Simulation summary

compound  symmetry  method  direct-transition absorption onset at α = 10 × 10⁴ cm⁻¹ [eV]  ideal PCE at 0.5 μm absorber thickness (direct transitions only) [%]
Zr2Br3Cl3  P-62m, No. 189  r2SCAN+rVV10 shifted to the HSE06 gap  1.32  26.3